When orthorhombic LuZrCoNiAl (Pmm2) is calculated with PBEsol, the density of states N(E) averaged over approximately E$_{F}$ ± 0.4 eV is 0.888 states/eV per atom.
When an antimony atom occupying a silicon lattice site (SbSi) in trigonal Hf$_{3}$IrAl$_{3}$Si$_{2}$ (hafnium iridium aluminum silicide) (P31m) (substituted fraction x = 1/6) is calculated with r²SCAN+rVV10+SOC, the density of states N(E) averaged over approximately E$_{F}$ ± 0.4 eV is 0.546 states/eV per atom.
When tetragonal Cu$_{3}$Zn intermetallic (I4/mmm) is calculated with LDA, the density of states N(E) averaged over approximately E$_{F}$ ± 0.4 eV is 0.269 states/eV per atom.
We ran SOGGA on C11b Ti$_{2}$Pd and found that its density of states N(E) averaged over approximately E$_{F}$ ± 0.4 eV is 0.782 states/eV per atom.
We ran r²SCAN on hexagonal Ti$_{5}$Si$_{3}$ (titanium silicide) (P6$_{3}$/mcm) and found that its density of states N(E) averaged over approximately E$_{F}$ ± 0.4 eV is 0.638 states/eV per atom.
We ran HSE06 on monoclinic Mn$_{3}$FeCo$_{10}$ intermetallic (Pm) and found that its density of states N(E) averaged over approximately E$_{F}$ ± 0.4 eV is 0.317 states/eV per atom, its spin polarization P close to the Fermi level is -32.00 % and its maximum atom-resolved spin moment is 3.442 μB.
We ran rev-vdW-DF2 on tetragonal Mg$_{5}$InY$_{8}$Ga$_{2}$ intermetallic (I4mm) (far configuration) and found that its density of states N(E) averaged over approximately E$_{F}$ ± 0.4 eV is 0.842 states/eV per atom.
We ran r²SCAN+rVV10 on neutral antisite cobalt on the boron sublattice (CoB) (site 2 of 2) in tetragonal MgScCo$_{4}$B$_{4}$ (magnesium scandium cobalt boride) (P4/mmm) (40-atom supercell) and found that its density of states N(E) averaged over approximately E$_{F}$ ± 0.4 eV is 0.479 states/eV per atom.
We ran HISS on a molybdenum atom occupying a zirconium lattice site (MoZr) in tetragonal ZrNi$_{2}$Si$_{2}$ (zirconium nickel silicide) (I4/mmm) (substituted fraction x = 1/5) and found that its density of states N(E) averaged over approximately E$_{F}$ ± 0.4 eV is 0.323 states/eV per atom.
We ran r²SCAN on La2TiIr4Ge3 (C222) and found that its density of states N(E) averaged over approximately E$_{F}$ ± 0.4 eV is 0.631 states/eV per atom.
We ran PBEsol on neutral antisite gold on the iridium sublattice (AuIr) in orthorhombic Ir$_{2}$AuZn$_{3}$ intermetallic (Cmmm) (24-atom supercell) and found that its density of states N(E) averaged over approximately E$_{F}$ ± 0.4 eV is 0.277 states/eV per atom.
We ran r²SCAN on cubic ScCu$_{5}$ intermetallic (F-43m) and found that its density of states N(E) averaged over approximately E$_{F}$ ± 0.4 eV is 0.501 states/eV per atom.